Computed values

Task: estimate the LAK ΔSCF on r2SCAN geometries result for an O atom (neighbours Ga at 1.91 Å (which has 5 O), In at 2.19 Å (6 O), In at 2.20 Å (5 O), In at 2.23 Å (5 O); 2.5 Å from the defect) at interstitial H (charge -1; as H on metal; nearest metals In at 1.8 Å, In at 2.2 Å, Zn at 2.8 Å, In at 3.2 Å and Ga at 3.4 Å) in In-Ga-Zn oxide (amorphous, 3:2:1 metal atomic ratio) (remark: not checked against measurements; a learned potential made the glass; usually not the lowest form at this charge; without the cell's charged background, about 0.2 eV higher per unit of positive charge).
Answer: ΔEB(O 1s) with respect to the pristine-film O average -0.62 eV

Task: estimate the PBEsol ΔSCF on HSE06 geometries result for an O atom (bonded to 3 Al at 1.76 to 2.04 Å; 2.1 Å from the defect's centre; 3.1 Å into the amorphous Al2O3 from the interface at the Ga face (0001) of Al0.25Ga0.75N) at an O vacancy (charge +2; 3.6 Å into the amorphous Al2O3 from the interface at the Ga face (0001) of Al0.25Ga0.75N) in a stack of Al2O3 on Al0.25Ga0.75N(0001) (remark: atoms' shifts narrowly missed their lab check; one small model of the interface; the glass has partly ordered; includes a wider rearrangement of the stack).
Answer: ΔEB(O 1s) relative to the same atom in the defect-free system 0.94 eV, initial-state contribution to the O 1s core-level shift relative to the same atom without the defect 1.17 eV and final-state term of ΔEB(O 1s) relative to the same atom in the defect-free model -0.23 eV

Q: What does r2SCAN ΔSCF give for the O atom (of those within 4 Å) whose 1s level changes most at an O vacancy (charge +2) in In-Ga-Zn oxide (amorphous, 10:1:1 metal atomic ratio) (remark: not checked against measurements; a learned potential made the glass; without the cell's charged background, about 0.2 eV higher per unit of positive charge; some sites aren't minima in HSE06; some sites include a lasting rearrangement of the glass)?
A: The average O 1s binding energy shift of 33 sites with respect to the O average in the defect-free film is 0.28 eV, the ΔBE(O 1s) relative to the O mean in the defect-free film (min of 33 sites) is -1.05 eV, the O 1s binding energy minus its mean over O atoms in the defect-free film, highest of 33 sites is 1.12 eV, the mean O 1s core-level binding-energy shift over the 3 sites bonded to 2 In, 1 Ga and 1 Zn (relative to the O mean in the defect-free film) is 0.44 eV, the mean O 1s core-level binding-energy shift over the 6 sites bonded to 3 In (relative to the O mean in the defect-free film) is 0.09 eV and the O 1s core-level binding energy shift relative to the O average in the defect-free film, averaged over the 8 sites bonded to 3 In and 1 Zn is 0.36 eV.

Q: What does r2SCAN ΔSCF give for an O atom (neighbours Ga at 1.85 Å (which has 4 O), Ga at 1.98 Å (5 O), In at 2.25 Å (5 O); 2.39 Å from the defect) at an O vacancy (charge +2; the missing O was bonded to 2 Ga and 1 Zn; nearest metals Zn at 2.1 Å, Ga at 2.4 Å, Zn at 2.9 Å, Ga at 2.9 Å and In at 3.1 Å) in InGaZnO₄ in the amorphous state (remark: not checked against measurements; a learned potential made the glass; without the cell's charged background, about 0.2 eV higher per unit of positive charge)?
A: The ΔEB(O 1s) with respect to the pristine-film O average is 0.12 eV.

Task: estimate the HSE06 ΔSCF on r2SCAN geometries result for an O atom (neighbours Ga at 1.85 Å (which has 4 O), Ga at 1.91 Å (4 O), Ga at 2.05 Å (4 O); 2.38 Å from the defect) at an O vacancy holding two H (charge 0; as two H on metals; the missing O was bonded to 3 Ga and 1 Zn; nearest metals Ga at 1.7 Å, Ga at 2.0 Å, Ga at 2.4 Å, Zn at 2.7 Å and Ga at 3.5 Å) in In-Ga-Zn oxide (amorphous, 1:4:1 metal atomic ratio) (remark: not checked against measurements; a learned potential made the glass).
Answer: ΔEB(O 1s) with respect to the pristine-film O average 0.58 eV

Q: What does r2SCAN ΔSCF on HSE06 geometries give for an O atom (bonded to 1 Al at 1.77 Å and 2 Zr at 1.96 to 2.62 Å; 1.5 Å from the defect's centre; 0.3 Å into the amorphous ZrO2 from the interface) at an O vacancy (charge +2; 1.1 Å into the amorphous Al2O3 from the interface) in a stack of all-amorphous ZrO₂-on-Al₂O₃ stack (remark: atoms' shifts narrowly missed their lab check; one small model of the interface)?
A: The ΔEB(O 1s) relative to the same atom in the defect-free system is 1.34 eV.

Task: estimate the PBEsol ΔSCF on HSE06 geometries result for an O atom (bonded to 2 Al at 1.81 to 1.92 Å and 2 Zn at 1.98 to 2.17 Å; 3.4 Å from the defect's centre; at the interface) at N on O's site with added H (charge 0; 1.7 Å into the amorphous InGaZn4O7 from the interface) in a stack of amorphous Al2O3 on amorphous InGaZn4O7 (remark: atoms' shifts narrowly missed their lab check; one small model of the interface).
Answer: core-level O 1s binding-energy shift (relative to the mean line inside the atom's own layer without the defect) 0.01 eV, initial-state part of the O 1s shift (relative to the mean line inside the atom's own layer without the defect) 0.60 eV and final-state (screening) part of the O 1s shift (relative to the mean line inside the atom's own layer without the defect) -0.59 eV

Task: estimate the HSE06 ΔSCF result for an O atom (bonded to 2 Si at 1.66 Å with an angle of 162°; 3.0 Å from the defect's centre; 2.7 Å into the amorphous SiO2 from the SiO2/HfO2 interface nearest the channel's lower face) at a Si dangling bond (backed by two Ge and one Si) with added OH (charge 0; 0.3 Å into the amorphous SiO2 from the Si0.75Ge0.25/SiO2 interface at the channel's lower face) in a stack of HfO₂/SiO₂ on (001) Si₀.₇₅Ge₀.₂₅ coherently strained to silicon (remark: atoms' shifts narrowly missed their lab check; one small model of the interface; the alloy is an ordered stand-in).
Answer: ΔEB(O 1s) relative to the same atom in the defect-free system -0.17 eV

Task: estimate the r2SCAN ΔSCF result for an O atom (of a hydroxyl; neighbours Ga at 1.88 Å (which has 5 O), Ga at 1.98 Å (5 O); H at 0.969 Å; 0.97 Å from the defect) at interstitial H (charge -1; as a hydroxyl; nearest metals Ga at 2.3 Å, Ga at 2.3 Å, Zn at 2.8 Å, Zn at 3.0 Å and In at 3.0 Å) in amorphous In-Ga-Zn oxide (In:Ga:Zn = 1:2:1) (remark: a learned potential made the glass; metals trap two of the electrons, and in HSE06 such forms are almost never as stable as charge +1; includes a lasting rearrangement of the glass; without the cell's charged background, about 0.2 eV higher per unit of positive charge).
Answer: ΔEB(O 1s) with respect to the pristine-film O average 0.67 eV

Q: What does r2SCAN ΔSCF on HSE06 geometries give for an O atom (bonded to 4 Al at 1.88 to 2.02 Å; 4.5 Å from the defect's centre; 2.8 Å into the amorphous Al2O3 from the interface at the Si face (0001) of 4H-SiC) at interstitial H (charge +1; 1.2 Å into the amorphous Al2O3 from the interface at the Si face (0001) of 4H-SiC) in a stack of Al₂O₃-covered 4H-SiC(0001) (remark: atoms' shifts narrowly missed their lab check; one small model of the interface)?
A: The O 1s core-level shift with respect to the mean binding energy in the interior of a-Al₂O₃ without the defect is 0.10 eV.

Q: What does LAK ΔSCF on r2SCAN geometries give for an O atom (neighbours In at 2.04 Å (which has 5 O), In at 2.12 Å (5 O), In at 2.27 Å (6 O), Zn at 2.35 Å (5 O); 2.58 Å from the defect) at an O vacancy (charge +2; the missing O was bonded to 3 In and 1 Zn; nearest metals Zn at 2.1 Å, In at 2.4 Å, In at 2.5 Å, In at 2.6 Å and In at 3.1 Å) in amorphous In-Zn oxide (In:Zn = 5:1) (remark: not checked against measurements; a learned potential made the glass; without the cell's charged background, about 0.2 eV higher per unit of positive charge)?
A: The ΔEB(O 1s) with respect to the pristine-film O average is 0.07 eV.

Q: What does r2SCAN ΔSCF on r2SCAN+rVV10 geometries give for an O atom (bonded to 2 O) of intact adsorbed O3 on pristine GaAs(110) (at a coverage of 0.74/nm²) (remark: not checked against measurements; at best metastable, as a reacted form is lower; a bond of the surface opens; less sure, as electrons probably drifted into a level that the hole pulls down)?
A: The oxygen 1s core-level binding-energy shift relative to O bonded to 2 O in gaseous O₃ is -8.99 eV and the screening contribution to the O 1s CLS vs. O bonded to 2 O in gas-phase O₃ is -4.51 eV.